Computed values

| formula | symmetry | method | enthalpy of formation [eV/atom] | measured |
|---|---|---|---|---|
| rock salt aluminum arsenide | Fm$\bar{3}$m | DFT-PBEsol | -0.23 | AlAs (cubic, F-43m): formation enthalpy -116.3 kJ/mol, or -0.6027 eV/atom (298 K) |